First-principles data

1. Y6Ag16Al7 in Fm-3m, No. 225: DFT-r2SCAN spectral reflectance R(λ) at 450 nm 51 %, spectral reflectance R(λ) at 550 nm 54 %, spectral reflectance R(λ) at 633 nm 65 %, spectral reflectance R(λ) at 650 nm 67 %
2. HgZn(SCN)4 in I-4, No. 82: DFT-r2SCAN mean Bader atomic volume of mercury 24.1 Å3, mean Bader atomic volume of zinc 11.2 Å3, mean Bader atomic volume of carbon 11.5 Å3, mean Bader atomic volume of nitrogen 20.5 Å3, mean Bader atomic volume of sulfur 29.6 Å3
3. Mg5NiAg2 in Pbam, No. 55: DFT-r2SCAN Ni 3d PDOS at EF (states/eV/Ni atom) 0.62, Ag 4d PDOS at EF (states/eV/Ag atom) 0.026
4. Al(SeO3)2·2H2O in P21/c: r2SCAN+rVV10 net spin moment 0.07 μ_B/atom
5. Sc7Zr2 in Cmcm, No. 63: DFT-r2SCAN saturation magnetization 0.16 T, spin polarization P at the Fermi energy -15 %
6. LiMgAl3H12 in P21/c: DFT-HSE06 calculated band gap 6.18 eV
7. Ba4PdCu in P2/m: r2SCAN+rVV10 second-order elastic constant C11 15.6 GPa, second-order elastic constant C12 9.1 GPa, second-order elastic constant C13 7.9 GPa, second-order elastic constant C22 25.0 GPa, second-order elastic constant C23 8.7 GPa, second-order elastic constant C33 25.1 GPa
8. VRhGa2 in P4/mmm: DFT-r2SCAN ωp 2.88 eV, rms band velocity at the Fermi level 2.48 ×10⁵ m/s, electrical resistivity times electron MFP 17.5 ×10⁻¹⁶ Ω m², lowest plasma frequency ωp 2.82 eV, Drude plasma energy (maximum over directions) 2.91 eV, ρλ along the most favorable axis 16.1 ×10⁻¹⁶ Ω m²
9. Yb2NpO6 in P42/mnm, No. 136: DFT-r2SCAN net spin moment 0.00 μ_B/atom
10. La3Co2Sn3 in C2/m, No. 12: DFT-r2SCAN Co spin moment magnitude (with SOC) 0.56 Bohr magnetons
11. Ru2GeSi in P4/mmm, No. 123: DFT-r2SCAN (remark: metallic, and in good metals electrons carry most of the heat) K/μ 2.54, longitudinal speed of sound 6.35 km s⁻¹, transverse speed of sound 3.22 km s⁻¹, vm 3.61 km s⁻¹, characteristic Debye temperature Θ 457 K, minimum lattice thermal conductivity 1.3 W/mK
12. CuGe3As4 in Pmn21, No. 31: DFT-r2SCAN mean Bader atomic volume of copper 15.9 Å3, mean Bader atomic volume of germanium 20.0 Å3, mean Bader atomic volume of arsenic 25.9 Å3
13. ZrAgSn in Pnma: DFT-r2SCAN L* (CIELAB colour) 74, a* value 0.00, b* value -1, C* value in CIELAB color space 1
14. La3Ni2Rh7 in R-3m, No. 166: DFT-r2SCAN net spin moment 0.00 μ_B/atom
15. LaSc2Mg in P4mm: DFT-r2SCAN electronic density of states at the Fermi level N(EF) 0.85 per eV per atom
16. V(OH)F in P212121, No. 19: r2SCAN+U shifted to the HSE06 gap long-wavelength limit of the optical refractive index n∞ 1.69, ε∞ 2.86, index of refraction at 589 nm 1.72, long-wavelength Δn 0.017, Δn at 589 nm 0.021, νd 42
17. Li2SrCoO4 in I-42m, No. 121: DFT-HSE06 calculated smallest valence-to-conduction band separation at the same k-point 2.90 eV
18. CsRb2Ga9 in I-4m2: DFT-r2SCAN calculated band gap 0.36 eV
19. Hf2RhGa3 in Cm: DFT-r2SCAN Hf 5d orbital occupancy per atom 3.0, centre of gravity of the occupied Hf 5d states with respect to the Fermi energy -2.43 eV, Rh 4d orbital occupancy per atom 8.3, centre of gravity of the occupied Rh 4d states with respect to the Fermi energy -2.86 eV, Ga 4s orbital occupancy per atom 1.0, centre of gravity of the occupied Ga 4s states with respect to the Fermi energy -7.29 eV
20. Tl6In3Br14 in P3: r2SCAN+rVV10 hole effective mass in the ab plane 20 m_e
21. La2PdInO6 in P21/c, No. 14: DFT-HSE06 calculated band gap 1.80 eV
22. Sr2UVS6 in P-1: DFT-r2SCAN net spin moment 0.30 μ_B/atom
23. Ba3Sr2CaO6 in C2/m: DFT-r2SCAN mean Bader atomic volume of barium 23.7 Å3, mean Bader atomic volume of strontium 17.3 Å3, mean Bader atomic volume of calcium 12.9 Å3, mean Bader atomic volume of oxygen 17.3 Å3
24. KMnAs2O7 in P-1, No. 2: DFT-HSE06 calculated smallest valence-to-conduction band separation at the same k-point 3.33 eV
25. Si2Se in Cmcm, No. 63: r2SCAN+rVV10 average QTAIM charge of Si 0.53 e, average QTAIM charge of Se -1.05 e
26. Mn6CoRu in Cmmm, No. 65: DFT-r2SCAN saturation magnetization 0.96 T, spin polarization P at the Fermi energy -3 %
27. La2Mg3Ag2 in C2/m, No. 12: DFT-r2SCAN d ln M/d ln V 1.98, bulk modulus B 47.8 GPa
28. Sc3InS6 in R3: DFT-r2SCAN electron DOS mass mde 2.7 m_e, 300 K effective density of conduction-band states NC 1.1e+20 per cm³, energy separation to the next conduction band 0.51 eV, effective mass of holes 0.92 m_e, hole DOS mass mdh 0.99 m_e, NV (300 K) 2.5e+19 per cm³
29. RbTlBr4 in Pnna, No. 52: r2SCAN+rVV10 first-neighbor distance r(Tl–Br) 2.59 Å, first-neighbor distance r(Rb–Br) 3.45 Å
30. MoCo8 in I4/mmm, No. 139: DFT-r2SCAN hyperbolic bandwidth 0.00 eV, interband ε2 averaged over 800–2500 nm 51
31. C16H17IN2O3 in P-1, No. 2: r2SCAN+rVV10 hole effective mass mh* at 18° to the [1−10] axis 7.6 m_e, hole effective mass mh* at 25° to the [101] axis 26 m_e, hole effective mass mh* at 10° to the [11−1] axis 48 m_e
32. GaAsO3 in R3m: DFT-r2SCAN formation enthalpy -1.59 eV per atom